r²SCAN+rVV10 predicts that the band of the O-H stretch of weakly hydrogen-bonded OH bonded to Si (2 modes per cell) at the reacting site before the step O-SiMe3* + [AlMe2(OiPr)]2 → O-Al2Me3(OiPr)2* + SiMe4 (earlier: SiMe3(NMe2) binds at O-H and loses NMe2 as HNMe2) on α-cristobalite SiO₂(101) surface with 4.9 single silanol groups per nm² (1.6 nm² surface cell) (remark: such values missed their lab check in r2SCAN+rVV10) has a harmonic wavenumber (intensity-weighted mean) of 3749 cm-1 and a harmonic wavenumber with D in place of H of 2731 cm-1.